First-principles data

Formula  Symmetry  System  Theory  Remark  γ$_{surf}$ [J m-2]  expt.
orthorhombic PdNiSi$_2$(100)  Pmn2$_1$  8.5 Å slab  GGA-PBEsol  -  1.81  -
rhombohedral AlAg(11$\bar{2}$0)  R$\bar{3}$m  7.3 Å slab  EAM (force field)  -  1.13  -
monoclinic Ti$_5$WC$_6$(100)  C2/m  12.8 Å slab  r²SCAN  doubtful: it includes the strain energy of another functional's geometry  1.74  -
hexagonal PtMg$_2$Si(10$\bar{1}$0)  P6$_3$/mmc  3.7 Å slab  LDA  -  1.45  -
orthorhombic NiTiGe$_2$(100)  Pmn2$_1$  3.9 Å slab  GGA-PBEsol  -  1.27  -
orthorhombic ScGe(001)  Cmcm  11.2 Å slab  LDA  doubtful: it includes the strain energy of another functional's geometry  1.56  -
Ga3PAs2  Imm2  (100) surface, 4.0 Å film  PBE+D3  doubtful: it includes the strain energy of another functional's geometry  0.66  -
orthorhombic ordered Mg$_{0.25}$Cd$_{0.75}$O(010)  Amm2  13.0 Å slab  GGA-PBEsol  -  0.78  -
hexagonal ZrN(10$\bar{1}$0)  P6$_3$/mmc  11.1 Å slab  PET-OMat-S (machine-learned potential)  -  1.51  -
orthorhombic Nb$_2$ZrCN$_2$(010)  Immm  6.7 Å slab  MACE-MPA-0 (machine-learned potential)  -  1.43  -
tetrataenite (NiFe)  -  (110) surface, 8.7 Å slab  LDA  doubtful: it includes the strain energy of another functional's geometry  3.00  -
monoclinic ordered Hf$_{0.5}$Ti$_{0.5}$N(010)  C2/m  7.7 Å slab  GGA-PBE  doubtful: it includes the strain energy of another functional's geometry  2.77  -
orthorhombic ordered Ga$_{0.5}$Al$_{0.5}$P(100)  Pmn2$_1$  7.7 Å slab  rSCAN  doubtful: it includes the strain energy of another functional's geometry  0.87  -
monoclinic BiScLi$_2$S$_4$(010)  C2/m  7.6 Å slab  GGA-PBE  -  0.46  -
rock-salt HfN(001)  Fm$\bar{3}$m  6.8 Å slab  LDA (VWN)  doubtful: it includes the strain energy of another functional's geometry  1.89  -
CsLiBr2  P4/nmm  (100) surface, 13.1 Å film  GGA-PBE  -  0.14  -
rhombohedral Sn$_2$IrCuIn$_2$(11$\bar{2}$0)  R$\bar{3}$m  4.5 Å slab  MACE-MPA-0 (machine-learned potential)  -  0.64  -
orthorhombic In$_2$ScN$_3$(100)  Cmc2$_1$  10.7 Å slab  PET-OMat-S (machine-learned potential)  -  1.34  -
rock-salt InN(110)  Fm$\bar{3}$m  11.5 Å slab  MACE-MPA-0 (machine-learned potential)  -  1.44  -
TiPdGe  P-62m  (10-10) surface, 9.5 Å film  GGA-PBEsol  -  2.04  -
hexagonal MoTiN$_2$(11$\bar{2}$0)  P$\bar{6}$m2  7.1 Å slab  GGA-PBE  doubtful: it includes the strain energy of another functional's geometry  2.58  -
chalcopyrite GaCuSe$_2$(110)  -  6.0 Å slab  PBE+U  -  0.35  -
2H-GaP(11$\bar{2}$0)  -  3.8 Å slab  PET-OMat-S+D3(BJ) (machine-learned potential)  -  0.81  GaP (zinc-blende, F-43m): surface energy = 1.9 J/m² ((110) face)
rhombohedral BiLiO$_3$(11$\bar{2}$0)  R$\bar{3}$c  5.4 Å slab  GGA-PBEsol  -  1.04  -